r²SCAN gives CaBiCuS3 (space group P21/m) a first moment of the normalized calcium partial phonon density of states of 147 cm-1, a first moment of the normalized bismuth partial phonon density of states of 76 cm-1, a first moment of the normalized copper partial phonon density of states of 101 cm-1 and a first moment of the normalized sulfur partial phonon density of states of 204 cm-1.

r²SCAN predicts that monoclinic zirconium oxide (at T = 600 K) has a phonon thermal conductivity of 5.2 W m⁻¹ K⁻¹, an isotopically pure lattice thermal conductivity of 5.2 W m⁻¹ K⁻¹, a phonon thermal conductivity κ_ph in grains of size 100 nm of 4.5 W m⁻¹ K⁻¹, a lattice thermal diffusivity α_L of 1.6 mm²/s, a constant-volume volumetric heat capacity ρc_v of 3.24 MJ/(m³ K) and a heat-capacity-weighted anharmonic phonon linewidth as a percentage of frequency of 3.6.

r2SCAN+U gives BiMnWO6 (space group Cc) a largest phonon frequency in the Brillouin zone of 831 cm-1, a maximum ω_LO(Γ) of 831 cm-1, an average phonon frequency ⟨ω⟩ of 343 cm-1, a Debye characteristic temperature from the first moment of the phonon spectrum of 658 K, a widest phononic band gap of 73 cm-1 and a ZPE of 63.8 meV per atom.

r2SCAN+rVV10 predicts that chromium antimony trisulfide (space group Pnma, orthorhombic) has a slope of ω(P) for the highest-energy phonon of 3.8 cm-1/GPa, a Grüneisen constant of the highest-frequency vibration of 0.49, a lowest mode gamma of vibrations at 50 cm-1 or higher of 0.0 and a volumetric elastic modulus of 47 GPa.